{"compound": "LaThN2I", "space_group": "P2_1/m", "method": "HSE06", "shortest center-to-vertex distance in the La coordination polyhedron [Å]": 2.392, "maximum first-shell bond length around lanthanum [Å]": 2.500}